DFT results

| Compound | System | Functional | Remark | Result |
|---|---|---|---|---|
| wurtzite AlN with Yb on 4.17% of the cation sites | stress-free, one quasi-random Al46Yb2N48 cell, uniform polarization reversal through the layered hexagonal structure | DFT (PBEsol) | the same calculation in r2SCAN+rVV10 missed its lab check; real films switch at far lower fields | intrinsic coercive field from the path's steepest slope (forward) 25.6 MV/cm; intrinsic coercive field from the path's steepest slope (backward) 26.0 MV/cm |
| cleavage of the Ge–O bond in GeH3-OH by aqueous HF | 3 additional explicit water molecules, 1 M etchant, associative mechanism | DLPNO-CCSD(T)/CBS//B3LYP-D4 plus ωB97M-V/SMD solvation | this method missed its lab check; no saddle was found, so a constrained structure stands in for it | Gibbs energy of the third transition state relative to the separated reactants (Ge-O breaks, 25 °C) 13.0 kJ/mol |
| gas-phase reaction TiEt4 + HF → TiEt3F + C2H6 | - | PBE0-D3(BJ)//ωB97M-V | not checked against measurements; the reactants first form a complex; the barrier from the reactants' complex may be much higher | activation enthalpy at 298 K (one step, from separated reactants) -14.4 kJ/mol |
| clean (110) surface of tungsten | tetrakis(ethylmethylamido)hafnium adsorbed on a full inhibitor layer of acetic acid (bound by AcOH → C2H3O2* + ½ H2; 7.4 per nm²), less one molecule per cell,, in-plane cell area 1.48 nm², pressure of the gas 10 Pa | transition-state theory on optB88-vdW//r2SCAN+rVV10 | not checked against measurements; with estimated vibrations | log10 of the equilibrium fractional coverage by the intact molecule, ignoring reactions (250 °C) -9.9 |
| gas-phase dissociation InMe(NHtBu) → In(NHtBu) + CH3 | - | PBE0-D3(BJ)//ωB97X-D3(BJ) | not checked against measurements | bond dissociation energy at 0 K 0.80 eV |
| wurtzite aluminum nitride | vacancy–Y defect pair (V_Al–Y_Al), net spin moment: 2 μB for charge +1, 3 μB for charge 0, metastable defect configuration for charge 0 | HSE06 hybrid DFT | the same atoms are lower as another defect; a lower electronic state was found; such barriers missed their lab check, and real ones can be far lower | Marcus capture barrier (electron capture at charge +1) 0.24 eV; Marcus capture barrier (hole capture at charge 0) 0.96 eV |
| reaction Cu(dmap)2* → Cu(dmap)* + dmap* on Al-terminated θ-CuAl2(001) precovered with 1.6 dmap per nm² | 1.83 nm² cell, dmap: 1-dimethylamino-2-propoxide | harmonic transition-state theory on r2SCAN+rVV10//rev-vdW-DF2 | the same calculation in rev-vdW-DF2 missed its lab check on clean surfaces' barriers; the surface itself rearranges; the layer rearranges into a higher form than its reference, and a lower one may exist; the barrier may be far too high, as the top wasn't joined to the reactant; no saddle, as the path falls straight to the products; may be too fast, as any rise to the separated fragments isn't counted | log10 of the reaction probability per collision from the gas (300 °C, if the layer doesn't block it) 0.0 |
| Hf(OMe)4 adsorbed on hydroxylated monoclinic ZrO2(-111), with 4.5 bridging OH per nm² | intact molecule, surface coverage 0.75 nm^-2 | r2SCAN+rVV10 | a bond of the surface opens | net Bader charge on the adsorbate -0.03 e; vacuum level shift on adsorption -0.24 eV |
| homogeneous gas reaction MoO2Br2 + H2 → MoH(O)(OH)Br2 (addition route) | - | CCSD(T)//ωB97X-D3(BJ) | not checked against measurements | reaction enthalpy at 298 K 61.7 kJ/mol |
| zinc blende Ga0.75Sc0.25N with Al on 8.33% of the cation sites | stress-free, one quasi-random Ga32Sc12Al4N48 cell | r2SCAN+rVV10 | - | mean Bader charge of Ga 1.63 e; mean Bader charge of Sc 1.88 e; mean Bader charge of Al 2.49 e; mean Bader charge of N -1.76 e |
| vapor-phase conversion of NbCl5 and SiH(CH3)3 into NbHCl4 and SiCl(CH3)3 by exchange of ligands | - | PBE0-D3(BJ)//ωB97X-D3(BJ) | not checked against measurements | reaction enthalpy at 298 K -12.0 kJ/mol |
| Mo_i in amorphous TiB2 | relaxed from the largest voids, site-averaged | RPBE on r2SCAN geometries | not checked against measurements; a learned potential made the glass; the glass settled further at some sites | solution energy (against bulk Mo) -0.67 eV |